| formula | space group | system | method | migration energy of interstitial copper from a machine-learned potential [eV] |
|---|---|---|---|---|
| HfTa₄C₅ | P6₃/mmc, No. 194 | ion: Cu, by: interstitial, directions: 1 | a learned potential (on structures that it relaxed and DFT didn't) | 3.63 |